With MACE-MPA-0 (machine-learned potential), we obtain for NiPtMoNb in #47 a wavenumber of the lowest-lying optical phonon at the Brillouin zone centre (negative if imaginary) of 101.9 cm⁻¹.

With optB88-vdW, we obtain for InTaO4 in Cmcm an electron effective mass m* of 0.61 m0.

With PET-OMat-S (machine-learned potential), we obtain for Ti2MnRh2PdGa2 in P-4m2 a G_VRH of 73.78 GPa, a Young's modulus (Voigt–Reuss–Hill average) of 194.6 GPa, a C11 of 283.6 GPa, a C12 of 104.6 GPa, a C13 of 151.4 GPa and a C33 of 230.5 GPa.

With hybrid DFT (HSE06), we obtain for scheelite ZrGeO4 a calculated electronic band gap of 5.8 eV.

Calculations on Li3VO4 in I4/mmm with DFT-PBEsol yield a crystal density of 3.512 g/cm^3, an average nearest-neighbor distance of 1.902 Å, a lattice constant a of 3.934 Å, a unit cell dimension c of 8.294 Å and a mean distance d_avg of the 6 nearest atoms from the V site of 1.904 Å.

With PET-OMAD-S (machine-learned potential), we obtain for Si5C in P2/m (-1.5% biaxial strain in the (001) plane) a strain-induced change in total energy of 5.433 meV atom⁻¹ and an average of the two in-plane principal stresses (tension taken as positive) of -3.606 GPa.

With hybrid DFT (HSE06), we obtain for Sn2GeS6 in #148 (in the unit cell of Sn2GeSe6) a calculated smallest valence-to-conduction band gap at the same k-point of 2.065 eV.

Calculations on TaNb3Co4P4 in Pm with DFT (r2SCAN) yield a lattice constant a of 6.101 Å, a b-axis length of 3.573 Å, a unit cell dimension c of 6.908 Å, a crystal density of 9.033 g/cm^3, an average nearest-neighbor distance of 2.337 Å and a conventional unit cell angle β of 90.03 degrees.

With EAM (force field), we obtain for Cu2NiCo2 in #12 (-1% [010] uniaxial strain) a strain-induced change in total energy of 0.700 meV atom⁻¹ and a tension-positive uniaxial stress of -2.010 GPa.

With OFR2, we obtain for Hf2Si in #140 (remark: doubtful: it includes the strain energy of another functional's geometry) a formation energy of -0.8 eV per atom. Experimentally, it has a formation enthalpy of -190 kJ/mol (298 K).

With MGGAC, we obtain for InAuNi2 in #221 an electronic density of states near the Fermi level (within about 0.4 eV) of 0.563 states/eV per atom.

Calculations on Co2PtSiGe in Amm2 with DFT (LDA) yield an electronic density of states near the Fermi level (within about 0.4 eV) of 0.969 states/eV per atom and a maximum atom-resolved spin moment of 0.379 μB.

With HSE06+D3(BJ), we obtain for C10H10F6IN2P in #12 (under biaxial strain of -1.5% in the (100) plane, other dimensions fixed) (remark: doubtful) an electron effective mass m* of 2.17 m0.

With hybrid DFT (HSE06), we obtain for CdFeMn in #62 (in the unit cell of MnFeGa) a magnetization M of 2.4 μB per atom.

With DFT-PBEsol, we obtain for ScPo in P63/mmc a wavenumber of the lowest-lying optical phonon at the Brillouin zone centre (negative if imaginary) of 75.16 cm⁻¹.

With hybrid DFT (HSE06), we obtain for CdMgTeSe in #123 a calculated electronic band gap of 0.0 eV.

With DFT (r2SCAN), we obtain for La4Si2O in #139 a formation energy of -1.3 eV per atom.

Calculations on La3GeS2 in #15 with PET-OMAD-S (machine-learned potential) yield an atomic volume of 26 Å^3/atom.

With DFT-PBEsol, we obtain for Zn2CdSeTe2 in #156 (+1.5% axial strain along [11-20] at fixed cross-section) a strain-induced change in total energy of 1.349 meV atom⁻¹ and a tension-positive uniaxial stress of 1.139 GPa.

Calculations on Ag5Mg in #12 with DFT (r2SCAN) yield a mean distance d_avg of the 12 nearest atoms from the Mg site of 2.907 Å.

With DFT-PBEsol, we obtain for Ba2AsBr in #166 a G_VRH of 15.80 GPa, a Young's modulus (Voigt–Reuss–Hill average) of 39.92 GPa, a C11 of 53.81 GPa, a C12 of 17.36 GPa and a C13 of 19.54 GPa.

Calculations on IrRe3 in #221 with DFT (r2SCAN) yield a Fermi-surface average of v_F of 5.814 10⁵ m/s, a G_VRH of 218.7 GPa, a Young's modulus (Voigt–Reuss–Hill average) of 555.1 GPa, a C11 of 591.1 GPa, a C44 of 290.9 GPa and a polycrystalline Poisson's ratio ν (Hill average) of 0.269.

Calculations on In4HgSb4Se in #160 with PET-OMat-S (machine-learned potential) yield a B_0 of 39 GPa.

Calculations on Mg2Ni10As3P in C2 (+1.5% biaxial strain in the (010) plane) with CHGNet 0.3.0 (machine-learned potential) yield an atomic volume of 13 Å^3/atom.

With SevenNet-l3i5 (machine-learned potential), we obtain for Cu3CaO4 in #223 an atomic volume of 11 Å^3/atom.

Calculations on IrZr in #123 with DFT (LDA) yield a B_0 of 230 GPa.

With PET-MAD-S 1.6 (machine-learned potential), we obtain for MgPo in #216 a G_VRH of 11.35 GPa, a Young's modulus (Voigt–Reuss–Hill average) of 30.34 GPa, a C11 of 40.48 GPa, a C12 of 26.19 GPa, a C44 of 15.48 GPa and a polycrystalline Poisson's ratio ν (Hill average) of 0.337.

With PBEsol+SOC, we obtain for rutile-type CuF2 in #136 (remark: not the ground state) a calculated electronic band gap of 0.0 eV.

With DFT-PBEsol, we obtain for Ni5TiAs in #123 a formation energy of -0.4 eV per atom.

Calculations on SrO in #194 (under biaxial strain of +2% in the (11-20) plane, other dimensions fixed) with SCAN yield an optical transition energy (median) of 8.666 eV.

With PBEsol+SOC, we obtain for RuCr3V2Mn2 in #47 (remark: doubtful) a magnetization M of 0.2 μB per atom.

With vdW-DF-C09, we obtain for CrLiKO4 in #82 (remark: doubtful) an electron effective mass m* of 5.31 m0.